First-principles data

intermetallic Y3IrPd2Al3 in P31m, no. 157, Au_Pd defect, 1 in 6 by r2SCAN+SOC → energy of substitution -0.08 eV
barium iridium sulfide Ba4IrS6 in R-3c, no. 167 by MACE-MPA-0 (machine-learned potential) → formation enthalpy -1.55 eV atom⁻¹
barium zirconium niobium oxide BaZrNb2O8 in P-3m1, no. 164 by HLE16 → me* 1.18 m₀
intermetallic ScFeAl2(110) surface in P4/mmm, no. 123, 6.2 Å film by r2SCAN+rVV10 → electronic DOS in a window of about ±0.2 eV centered on the Fermi energy 0.629 states/eV per atom, maximum local spin moment 2.620 Bohr magnetons
silver telluride Ag2Te3 in Immm, no. 71 by HSE (remark: doubtful: it includes the strain energy of another functional's geometry) → formation enthalpy 0.00 eV atom⁻¹
In3Ga5TeSe7 in P3m1, no. 156, Hg_Ga defect (site 3 of 5), 1 in 15 by rVV10 → energy of substitution 0.95 eV
NbIr2Cu in I4/mmm by PET-OMat-S (machine-learned potential) → elastic stiffness constant C44 123.1 GPa, Poisson's ratio (Voigt–Reuss–Hill average) 0.323
Hf2SiGeO8 in I-4m2, no. 119 by HSE → K0 233 GPa
Al2Ga4Te3S3 in Cm by PET-OMat-S+D3(BJ) (machine-learned potential) → volume per atom 25.1 Å³/atom
tin zirconium bromide SnZrBr6 in C2/m, no. 12, freestanding sheet, 1 layer by MGGAC → electron affinity (EA) 4.48 eV
Sc2Co2GeSi in P4mm, no. 99 by r²SCAN → K0 124 GPa
MgLaPd2Al in P4/nmm, (100) surface, 10.7 Å film by WC (remark: doubtful: it includes the strain energy of another functional's geometry) → surface energy σ 1.21 J/m^2
zircon-type holmium orthovanadate by r²SCAN → maximum local spin moment 3.889 Bohr magnetons
intermetallic RuSn4(110) surface in Ccce, no. 68, 10.9 Å film by MVS → E_vac − EF 4.46 eV
intermetallic TaPtCuZn(110) surface in F-43m, no. 216, 17.4 Å film by GGA-PBEsol → calculated energy band gap 0.00 eV
YCu4In in F-43m, Ga substituting for In, 1 in 4 by r²SCAN → lattice parameter a 7.149 angstrom, ⟨d⟩ from the doped site to its 16 NNs 2.979 angstrom, relative change in volume per atom -1.291 %
zirconium tantalum tungsten carbide ZrTa2WC4 in I-4m2, no. 119, v_W^0 defect, 32-atom cell by GGA-PBEsol → electronic DOS in a window of about ±0.4 eV centered on the Fermi energy 0.302 states/eV per atom
intermetallic Sc2AuAl3(10-10) surface in P63/mmc, no. 194, 4.6 Å film by HSE → E_vac − EF 3.72 eV
La2CuNiRu2Ge4 in C222, no. 21 by GGA-PBEsol → calculated energy band gap 0.00 eV
Sn3PtS6Se2 in P3m1, Sb substituting for Se (next to 3 Pt), 1 in 6 by TASK (remark: doubtful) → total magnetic moment per cell 0.125 Bohr magnetons, maximum local spin moment 0.018 Bohr magnetons
Ni4Cu2Ag2In3Sn in Imm2, no. 44 by r²SCAN → density 8.319 g/cm³, average nearest-neighbor distance 2.531 angstrom, lattice parameter a 5.456 angstrom, lattice parameter b 8.440 angstrom, lattice constant c 9.024 angstrom, average distance d_avg from In to the 6 nearest atoms 2.655 angstrom
SrIrIn2Ga2 in Pmma, (001) surface, 14.5 Å film by GGA-PBEsol → electronic DOS in a window of about ±0.2 eV centered on the Fermi energy 0.473 states/eV per atom
intermetallic TaPt5 in C2/m, no. 12 by r²SCAN → shortest interatomic distance 2.725 angstrom
TiNbSi4 in C2/m, neutral Ti vacancy, 36-atom cell by BEEF-vdW → electronic DOS in a window of about ±0.4 eV centered on the Fermi energy 0.335 states/eV per atom
potassium lithium sulfate in P63, no. 173, Cl_O defect (2-fold site), 1 in 24 by mBEEF (remark: doubtful: it includes the strain energy of another functional's geometry) → energy of substitution 3.45 eV
PtPd in P-6m2, neutral Pd-on-Pt antisite, 36-atom cell by r²SCAN → mean radial displacement of the defect's first coordination shell (positive outward) -0.001 angstrom, maximum change in position of a host atom 0.005 angstrom
barium copper sulfide BaCu3S3 in R-3, no. 148, Cl_S defect, 1 in 12 by PET-OMAD-S (machine-learned potential) → energy of substitution -0.75 eV
niobium gold selenide NbAuSe2 in P63/mmc, no. 194, (10-10) surface plane, 8.9 Å film by optB88-vdW → E_vac − EF 4.56 eV
intermetallic MoCr3Rh4(100) surface in I4/mmm, no. 139, 3.7 Å film by GGA-PBEsol (remark: not the ground state; doubtful: the run may have ended in a false, metastable or unconverged electronic or spin state) → spin polarisation near the Fermi level 36.32 %
CdHg4S2Se3 in Cm by BLYP+D3 (remark: doubtful: it includes the strain energy of another functional's geometry) → formation enthalpy -0.47 eV atom⁻¹
TaRu in Cmmm, (010) surface, 10.1 Å film by v2-sregTM → electronic DOS in a window of about ±0.2 eV centered on the Fermi energy 0.853 states/eV per atom
Ba3ScSn2O9 in P-3m1, S substituting for O (next to 2 Sn), 1 in 18 by SCAN+rVV10 (remark: doubtful: it includes the strain energy of another functional's geometry) → energy of substitution 3.20 eV